First-principles data

RbPd₃GeSi (Ima2, No. 46)
functional: r2SCAN
total magnetic moment per atom: 0.00 μ_B/atom

Tl₃HgCdTa₃O₁₄ (C2/c, No. 15)
functional: PBEsol
total magnetic moment per atom: 0.00 μ_B/atom